Within r2SCAN+rVV10, HgGa2Te4 (space group I-42m) is found to have an ionisation energy of a hydrogen-like donor of 7.5 meV, an effective donor Bohr radius aD of 65.7 Å and a static dielectric constant for point-charge screening of 14.5.